{"compound": "n = 2 Ruddlesden–Popper Sr3Ti2O7", "system": "ε = -2.4% along [110], all other strain components zero", "method": "GGA-PBE", "mean electron effective mass [electron masses]": 0.60}
{"compound": "ScNbO4", "space_group": "P-4m2", "method": "r²SCAN", "remark": "doubtful", "mean electron effective mass [electron masses]": 0.68}